DFT results

DFT-PBEsol run on BaO₆PbW₂ in Fm-3m (remark: doubtful: the cell and its end members may not have kept one structure) finished: energy of mixing from BaWO3 and PbWO3 in the Pm-3m structure = 1.344 meV/atom